Relaxed structures from a DFT study of Se on P's site at the P core of the 30° Shockley partial in InP (F-43m)

They can include metastable forms and reference structures, such as a clean host or a free molecule. Learned potentials proposed many of the starting structures, and made any amorphous part.

The defect in the dipole's cell (In288P287Se, charge -1), relaxed in r2SCAN:
576
Lattice="22.3452 -20.4671 0.9988 21.172 20.4671 -0.9253 0 0 16.707" pbc="T T T"
P 13.01 9.799 -0.409
In 27.553 7.228 -0.253
P 27.52 9.782 -0.25
In 15.442 10.635 -0.276
In 29.914 10.668 -0.334
P 17.899 6.385 -0.232
P 25.147 6.377 -0.195
In 20.317 7.228 -0.193
P 20.292 9.785 -0.206
In 22.706 10.637 -0.198
P 15.468 13.195 -0.248
P 22.714 13.195 -0.155
In 17.894 14.042 -0.168
In 25.125 14.057 -0.186
In 25.22 3.822 -0.138
P 17.963 16.599 -0.071
P 25.171 16.614 -0.097
In 15.752 0.404 0.015
In 20.388 17.465 -0.046
In 27.994 -2.979 0.23
In 13.464 -2.97 0.263
P 32.973 -3.742 0.366
In 11.171 -6.464 0.496
In 32.948 -6.321 0.481
P 11.138 -3.958 0.514
P 8.745 -7.263 0.636
In 6.403 -2.948 0.779
In 35.413 -2.929 0.851
P 6.518 -0.387 0.989
In 4.15 0.42 0.999
P 42.944 -0.443 1.112
In 40.555 0.423 1.175
P 35.612 -0.398 1.285
P 4.398 2.988 1.255
P 6.928 6.408 1.427
In 6.802 3.862 1.455
In 35.923 3.884 1.523
P 35.969 6.434 1.561
In 9.376 7.21 1.624
P 33.518 3.126 1.691
In 31.146 7.293 1.706
P 31.131 9.836 1.735
In 11.799 10.676 1.663
P 11.901 2.898 1.753
In 14.31 3.809 1.842
P 14.247 6.375 1.759
P 28.763 6.387 1.829
In 16.671 7.224 1.845
P 16.657 9.785 1.822
In 26.312 10.627 1.845
P 19.183 2.973 1.944
In 28.826 3.828 1.888
P 21.526 6.374 1.901
In 23.937 7.222 1.893
P 23.904 9.777 1.887
In 19.078 10.632 1.881
P 19.095 13.191 1.923
P 26.303 13.178 1.889
In 21.512 14.046 1.941
P 31.26 -0.455 1.975
P 26.428 2.969 1.954
In 21.594 3.818 1.962
P 21.57 16.604 2.037
In 23.986 17.474 2.008
P 9.825 -0.625 2.082
P 16.931 -0.428 2.145
P 24.177 -0.443 2.099
In 12.104 0.326 2.096
In 19.328 0.42 2.108
In 26.575 0.416 2.065
P 19.523 -17.484 2.303
In 21.929 -16.62 2.259
P 22.003 -14.061 2.339
In 24.415 -13.206 2.35
P 19.582 -7.237 2.348
In 21.991 -6.392 2.332
P 21.927 -3.838 2.25
In 17.071 -2.98 2.277
In 24.338 -2.993 2.262
In 33.503 0.66 2.334
In 17.197 -13.191 2.399
P 17.201 -10.638 2.423
P 24.443 -10.649 2.371
In 19.606 -9.791 2.374
In 26.864 -9.807 2.416
P 26.856 -7.249 2.379
In 14.738 -6.381 2.433
P 14.676 -3.829 2.362
P 29.231 -3.84 2.351
In 31.65 -2.951 2.39
In 29.277 -6.396 2.455
P 31.729 -10.683 2.558
In 12.374 -9.807 2.56
P 12.352 -7.264 2.597
P 34.163 -7.217 2.598
In 9.942 -3.031 2.614
In 7.533 -6.431 2.736
In 36.599 -6.399 2.829
P 7.547 -3.898 2.826
P 36.655 -3.841 2.922
In 39.103 -3.011 3.023
P 2.972 -0.43 3.099
P 39.361 -0.462 3.245
In 0.585 0.431 3.161
In 7.88 0.406 3.152
In 36.972 0.37 3.355
P 8.109 2.962 3.459
P 37.094 2.953 3.574
P 10.588 6.318 3.731
In 34.773 7.27 3.664
In 10.579 3.731 3.753
In 32.378 3.988 3.807
P 32.344 6.514 3.797
In 13.007 7.214 3.828
P 13.008 9.789 3.769
In 29.926 10.654 3.84
P 17.89 6.372 3.946
In 27.556 7.235 3.92
P 27.524 9.788 3.924
In 15.434 10.637 3.9
P 15.456 13.2 3.929
P 15.536 2.957 3.963
P 30.035 2.967 3.963
In 17.953 3.812 4.019
In 25.217 3.821 4.035
P 25.152 6.377 3.979
In 20.308 7.22 3.984
P 20.286 9.778 3.971
In 22.701 10.63 3.979
P 22.709 13.188 4.022
In 17.882 14.041 4.013
In 25.12 14.046 3.989
In 30.121 0.388 4.103
P 22.816 2.968 4.057
P 17.942 16.598 4.118
P 25.164 16.605 4.082
In 20.364 17.465 4.133
P 27.733 -0.453 4.19
P 20.579 -0.439 4.182
In 15.673 0.4 4.219
In 22.971 0.416 4.175
P 23.123 -17.475 4.344
In 20.71 -2.99 4.33
P 13.261 -0.444 4.305
In 18.312 -16.63 4.4
In 25.541 -16.612 4.354
P 25.628 -14.053 4.438
In 20.793 -13.209 4.433
P 23.208 -7.244 4.428
In 18.372 -6.393 4.437
P 18.311 -3.841 4.354
P 25.564 -3.848 4.368
In 27.982 -2.994 4.413
P 18.387 -14.068 4.474
In 28.051 -13.2 4.515
P 20.812 -10.65 4.459
P 28.09 -10.64 4.518
In 15.996 -9.794 4.519
In 23.224 -9.8 4.456
P 15.971 -7.245 4.499
In 25.626 -6.403 4.456
P 32.986 -3.729 4.54
In 13.474 -2.989 4.461
P 13.6 -10.657 4.616
In 30.52 -9.793 4.627
P 30.532 -7.221 4.564
In 11.137 -6.403 4.694
In 32.952 -6.312 4.657
P 11.091 -3.848 4.737
P 8.739 -7.269 4.81
In 6.409 -3.017 4.939
In 35.452 -2.972 5.022
In 33.587 0.654 5.131
P 6.567 -0.453 5.153
In 4.186 0.437 5.196
P 42.876 -0.441 5.296
In 40.487 0.426 5.376
P 4.418 2.994 5.435
P 35.83 -0.474 5.487
In 6.858 3.842 5.52
P 6.922 6.401 5.608
In 35.948 3.891 5.678
P 35.978 6.437 5.739
In 9.362 7.212 5.786
In 11.795 10.675 5.836
P 11.833 2.878 5.91
P 33.561 3.103 5.865
P 14.229 6.352 5.938
In 31.14 7.293 5.906
P 31.131 9.832 5.92
In 14.268 3.78 6.017
In 28.815 3.83 6.03
P 28.757 6.388 6.002
In 16.656 7.21 6.021
P 16.648 9.773 5.995
In 26.314 10.621 6.021
P 19.197 2.973 6.117
P 26.419 2.968 6.127
In 21.606 3.82 6.138
P 21.53 6.375 6.076
In 23.941 7.221 6.067
P 23.904 9.775 6.063
In 19.07 10.622 6.056
P 19.09 13.181 6.096
P 26.301 13.173 6.068
In 21.505 14.04 6.115
P 31.465 -0.383 6.18
P 21.557 16.598 6.207
In 23.967 17.471 6.178
P 16.997 -0.445 6.261
P 24.154 -0.448 6.285
In 19.378 0.421 6.255
In 26.541 0.415 6.264
In 21.914 -16.616 6.437
P 21.926 -3.841 6.431
In 17.109 -2.996 6.441
In 24.337 -2.997 6.441
P 19.505 -17.482 6.481
P 21.997 -14.057 6.516
In 24.411 -13.199 6.525
P 24.444 -10.641 6.548
P 19.583 -7.24 6.529
In 21.992 -6.394 6.512
P 14.725 -3.871 6.514
P 29.256 -3.814 6.525
In 12.081 0.362 6.462
In 17.204 -13.19 6.574
P 17.203 -10.638 6.602
In 19.609 -9.793 6.552
In 26.865 -9.794 6.599
P 26.864 -7.235 6.558
In 14.765 -6.42 6.597
In 29.288 -6.376 6.631
In 31.678 -2.906 6.567
P 31.727 -10.68 6.734
In 12.385 -9.85 6.713
P 12.38 -7.313 6.717
P 34.159 -7.218 6.774
In 7.535 -6.456 6.916
In 9.935 -3.121 6.912
In 36.594 -6.403 7.017
P 7.528 -3.913 7.02
P 36.64 -3.846 7.129
In 39.079 -2.996 7.21
P 2.939 -0.432 7.245
In 0.562 0.436 7.31
In 7.647 0.424 7.295
P 39.297 -0.443 7.462
In 36.908 0.452 7.607
P 8.084 2.952 7.606
P 9.918 -0.641 7.725
P 37.091 3.006 7.765
In 34.766 7.261 7.845
In 10.562 3.732 7.932
P 10.573 6.318 7.898
P 13.004 9.787 7.943
In 32.362 3.9 7.957
P 32.352 6.452 7.967
In 12.996 7.212 8.002
In 29.915 10.641 8.021
P 15.558 2.968 8.126
P 29.996 2.999 8.13
P 17.897 6.384 8.12
In 27.553 7.22 8.1
P 20.286 9.781 8.147
P 27.518 9.775 8.102
In 15.434 10.627 8.076
P 15.462 13.189 8.105
In 30.174 0.452 8.21
P 22.821 2.968 8.237
In 17.971 3.829 8.187
In 25.224 3.82 8.215
P 25.147 6.375 8.157
In 20.316 7.225 8.159
In 22.701 10.628 8.155
P 22.7 13.184 8.198
In 17.886 14.037 8.186
In 25.11 14.033 8.166
P 27.782 -0.436 8.339
In 15.858 0.428 8.349
P 17.949 16.594 8.283
P 25.128 16.588 8.253
In 20.37 17.463 8.309
P 13.52 -0.495 8.397
P 20.567 -0.437 8.369
In 22.96 0.414 8.364
P 23.118 -17.473 8.516
In 25.54 -16.608 8.518
P 18.313 -3.843 8.54
P 25.574 -3.838 8.546
In 20.712 -2.989 8.51
In 18.32 -16.617 8.586
P 25.623 -14.051 8.612
In 20.795 -13.203 8.612
P 20.815 -10.645 8.639
In 23.227 -9.796 8.635
P 23.213 -7.239 8.607
In 18.371 -6.397 8.618
In 25.63 -6.394 8.635
In 13.554 -3.048 8.619
In 27.993 -2.979 8.584
P 18.389 -14.058 8.655
In 28.049 -13.21 8.688
P 28.087 -10.647 8.698
In 15.99 -9.805 8.701
P 15.97 -7.254 8.687
P 30.526 -7.222 8.741
P 32.972 -3.739 8.72
P 13.588 -10.658 8.804
In 30.514 -9.793 8.8
In 11.187 -6.576 8.839
In 32.948 -6.318 8.834
P 11.233 -4.063 8.847
P 8.744 -7.288 8.986
In 6.352 -3.016 9.115
In 35.413 -2.927 9.205
P 6.379 -0.454 9.297
In 4.048 0.463 9.374
P 42.912 -0.445 9.473
In 40.531 0.426 9.532
P 35.614 -0.396 9.639
P 4.399 3.002 9.612
In 6.857 3.822 9.675
P 6.919 6.384 9.785
In 35.923 3.882 9.88
P 35.97 6.431 9.923
P 9.988 -0.65 9.98
P 33.518 3.125 10.047
In 9.356 7.216 9.952
In 11.795 10.675 10.011
P 11.897 2.922 10.054
P 14.249 6.382 10.107
In 31.147 7.287 10.062
P 31.133 9.83 10.094
In 14.312 3.821 10.183
In 28.826 3.827 10.243
P 28.763 6.386 10.185
In 16.674 7.227 10.198
In 23.943 7.227 10.246
P 16.655 9.786 10.175
P 23.91 9.782 10.239
In 19.077 10.631 10.235
In 26.319 10.631 10.198
P 26.314 13.185 10.239
P 31.26 -0.454 10.331
P 19.197 2.977 10.293
P 26.428 2.97 10.309
In 21.606 3.825 10.313
P 21.532 6.38 10.253
P 19.09 13.189 10.277
In 21.506 14.041 10.296
In 12.273 0.398 10.403
In 26.577 0.416 10.422
P 21.554 16.598 10.39
In 23.966 17.461 10.364
P 16.996 -0.436 10.476
P 24.179 -0.441 10.459
In 19.38 0.426 10.454
In 21.916 -16.614 10.612
P 21.931 -3.837 10.61
In 17.115 -2.99 10.629
In 24.341 -2.992 10.619
P 19.512 -17.482 10.659
P 21.997 -14.057 10.695
In 24.411 -13.204 10.703
P 24.44 -10.647 10.728
In 19.607 -9.793 10.73
P 19.585 -7.239 10.709
P 26.854 -7.245 10.738
In 21.993 -6.391 10.689
P 14.731 -3.867 10.724
P 29.229 -3.838 10.706
In 31.649 -2.951 10.745
In 33.503 0.66 10.689
In 17.197 -13.193 10.756
P 17.202 -10.641 10.784
In 26.861 -9.803 10.776
In 14.765 -6.418 10.784
In 29.276 -6.394 10.811
In 9.985 -3.116 10.836
P 31.724 -10.677 10.907
In 12.384 -9.841 10.916
P 12.378 -7.302 10.948
P 34.161 -7.217 10.95
In 7.548 -6.433 11.086
P 7.571 -3.885 11.149
In 36.596 -6.399 11.182
In 7.847 0.389 11.21
P 36.652 -3.841 11.277
In 39.099 -3.011 11.38
P 2.918 -0.444 11.455
In 0.544 0.434 11.521
P 39.354 -0.463 11.607
In 36.967 0.37 11.714
P 8.161 2.914 11.738
P 37.092 2.953 11.933
In 34.773 7.273 12.027
In 10.617 3.759 12.082
P 10.59 6.335 12.057
P 13.009 9.795 12.119
In 32.378 3.989 12.163
P 32.345 6.516 12.155
In 13.014 7.222 12.177
In 29.928 10.668 12.195
P 15.555 2.976 12.301
P 30.035 2.968 12.319
P 17.9 6.383 12.298
P 25.154 6.382 12.333
In 20.318 7.227 12.337
In 27.559 7.242 12.274
P 20.293 9.784 12.324
P 27.527 9.796 12.279
In 15.437 10.641 12.253
In 22.708 10.635 12.332
P 15.456 13.203 12.283
In 25.13 14.05 12.343
P 22.818 2.972 12.413
In 17.973 3.826 12.366
In 25.219 3.825 12.389
P 22.718 13.193 12.373
In 17.884 14.042 12.368
P 25.18 16.608 12.421
P 13.367 -0.457 12.54
P 27.732 -0.451 12.548
In 15.753 0.426 12.529
In 22.973 0.419 12.536
In 30.12 0.389 12.459
P 17.943 16.599 12.474
In 20.366 17.463 12.493
P 20.581 -0.434 12.552
P 23.11 -17.474 12.697
In 25.527 -16.611 12.694
P 18.316 -3.837 12.726
P 25.563 -3.845 12.728
In 20.715 -2.986 12.691
In 18.308 -16.628 12.759
P 18.384 -14.066 12.833
P 25.623 -14.054 12.793
In 20.79 -13.207 12.79
P 20.81 -10.648 12.818
In 23.222 -9.797 12.812
P 23.207 -7.241 12.787
In 18.373 -6.39 12.798
In 25.624 -6.4 12.815
In 13.494 -3.011 12.789
In 27.981 -2.993 12.77
In 28.05 -13.211 12.86
P 28.09 -10.65 12.874
In 15.997 -9.793 12.882
P 15.973 -7.244 12.872
P 30.531 -7.224 12.918
P 32.985 -3.731 12.895
P 13.6 -10.653 12.989
In 30.519 -9.797 12.979
In 11.143 -6.393 13.009
In 32.951 -6.314 13.01
P 11.099 -3.833 13.001
P 8.743 -7.251 13.167
In 6.426 -3.007 13.277
P 6.634 -0.439 13.343
In 35.451 -2.973 13.377
In 4.226 0.406 13.489
In 33.587 0.653 13.487
P 42.871 -0.444 13.666
In 40.483 0.425 13.738
In 6.81 3.82 13.716
P 35.828 -0.476 13.846
P 4.402 2.968 13.776
P 6.935 6.365 13.95
In 35.948 3.894 14.037
P 35.977 6.441 14.1
In 9.375 7.2 14.124
P 11.892 2.945 14.214
P 33.561 3.103 14.22
In 11.796 10.673 14.188
P 14.251 6.384 14.288
In 31.141 7.307 14.261
P 16.659 9.79 14.348
P 31.13 9.847 14.276
In 14.32 3.819 14.367
In 28.814 3.835 14.384
P 21.533 6.379 14.431
P 28.759 6.394 14.357
In 16.676 7.231 14.375
In 23.944 7.227 14.422
P 23.911 9.783 14.417
In 19.082 10.633 14.41
In 26.319 10.636 14.378
P 19.101 13.19 14.449
P 26.314 13.189 14.422
P 31.465 -0.384 14.534
P 19.195 2.978 14.473
P 26.419 2.972 14.482
In 21.604 3.823 14.493
In 21.518 14.047 14.469
In 23.998 17.471 14.532
P 16.963 -0.427 14.632
P 24.149 -0.445 14.648
In 12.07 0.395 14.55
In 19.354 0.424 14.618
In 26.537 0.418 14.621
P 21.58 16.604 14.558
P 19.505 -17.483 14.837
In 21.914 -16.617 14.794
P 21.923 -3.837 14.794
In 17.082 -2.98 14.795
In 24.333 -2.994 14.8
P 21.995 -14.058 14.872
In 17.203 -13.186 14.933
In 24.407 -13.198 14.876
P 24.444 -10.641 14.902
In 19.606 -9.788 14.91
P 19.579 -7.235 14.891
P 26.865 -7.238 14.913
In 21.988 -6.391 14.87
P 14.692 -3.839 14.888
P 29.257 -3.817 14.88
In 31.678 -2.907 14.921
P 17.201 -10.634 14.966
In 26.865 -9.798 14.952
In 14.747 -6.39 14.955
In 29.289 -6.379 14.986
P 31.727 -10.691 15.086
In 12.374 -9.805 15.071
P 12.354 -7.261 15.076
P 34.159 -7.22 15.127
In 9.954 -3.006 15.168
In 7.543 -6.408 15.278
In 36.594 -6.404 15.371
P 7.554 -3.866 15.365
P 36.642 -3.847 15.483
In 39.082 -2.997 15.567
P 10.095 -0.569 15.646
P 2.998 -0.431 15.574
In 7.771 0.208 15.557
In 0.607 0.429 15.655
P 39.299 -0.445 15.824
In 36.91 0.451 15.964
Se 8.116 2.959 15.959
P 37.094 3.005 16.12
In 34.761 7.282 16.198
In 10.766 3.778 16.315
In 32.362 3.906 16.31
P 10.588 6.339 16.254
P 32.352 6.458 16.319
In 13.02 7.229 16.359
P 15.553 2.967 16.486
P 29.997 3.001 16.483
In 17.961 3.827 16.544
In 30.174 0.454 16.563
P 22.815 2.969 16.593
P 13.387 -0.425 16.713
P 20.54 -0.433 16.734
P 27.783 -0.435 16.692
In 22.94 0.415 16.722
P 23.132 -17.477 16.866
In 18.323 -16.619 16.942
In 25.55 -16.609 16.872
P 18.287 -3.829 16.898
P 25.576 -3.839 16.899
In 20.692 -2.985 16.867
P 18.391 -14.059 17.01
P 25.625 -14.054 16.96
In 20.795 -13.203 16.968
In 28.051 -13.225 17.027
P 28.093 -10.66 17.044
P 20.817 -10.646 16.992
In 23.227 -9.795 16.989
P 15.951 -7.232 17.045
P 23.214 -7.24 16.96
In 18.355 -6.383 16.974
In 25.631 -6.394 16.987
In 15.982 -9.785 17.057
P 30.528 -7.23 17.094
P 13.578 -10.633 17.156
In 30.519 -9.803 17.154
